Calculated properties

a-SiCN:H with 21 at.% H (modeled as Si46N32C26H28), reaction Si-N + H2 → Si-H + H-N of one molecule with one Si-N bond, at one 1.74 Å bond picked as typical, with the attacked Si bonded to 2 N and 2 C, and the leaving N to 3 Si at angles of 90° and 129° to the bond, in the product
functional: r²SCAN+rVV10
remark: the glass is a bond-switching model; other bonds change too; the attacked bond doesn't fully break
distance between the attacked Si and the leaving N: 1.90 angstrom
Si–H attack distance (target atom to the attacking atom of the molecule): 1.63 angstrom
interatomic distance between the reacting molecule's attacking H and the migrating H: 1.86 angstrom
d(N_leaving–H_transferred): 1.03 angstrom